Compound  Symmetry  System  Functional  Result
RbTe2O6  Fd-3m  -  DFT (r2SCAN)  density 5.18 g/cm³; energy above competing phases 13 meV/atom; cohesive energy 3.74 eV/atom; states at Fermi level 0.04 per eV per atom
SnAu2Sc  Fm-3m  (331)-oriented surface  DFT (r2SCAN)  surface energy 0.8 J/m²
Al7Cu2Y3  R-3m  -  DFT (r2SCAN)  density 4.41 g/cm³; energy above competing phases -8 meV/atom; cohesive energy 4.31 eV/atom; states at Fermi level 0.40 per eV per atom
Li2CoMnV2B4O12  P2  -  hybrid DFT (HSE06)  calculated band gap 3.1 eV
Y2AlTeSeBr3Cl2  C2  -  DFT (r2SCAN)  bulk modulus 13 GPa
GaYTe2  R-3m  -  HSE06+D3  density 5.90 g/cm³; energy above competing phases 81 meV/atom
Zn3P4S  Pna2_1  -  r²SCANh  calculated band gap 1.8 eV
Sb3AsSe5S  P3m1  (0001)-oriented surface  r²SCAN+rVV10  surface energy 0.1 J/m²
AgPt2HfLi2  P4/mmm  -  DFT-PBEsol  formation energy -0.7 eV per atom
AlHg2KTe4  I222  -  DFT (r2SCAN)  density 5.51 g/cm³; energy above competing phases 19 meV/atom; cohesive energy 2.37 eV/atom
VTaO4  I4_1md  -  r²SCAN+U+rVV10  bulk modulus 236 GPa
chalcopyrite lithium gallium ditelluride  -  gap: HSE06, wavelength: 248, period: 100, width: 30, height: 120  r²SCAN+rVV10 with the gap of HSE06, with independent particles  film's refractive index n at 248 nm 2.80; film's extinction coefficient k at 248 nm 1.63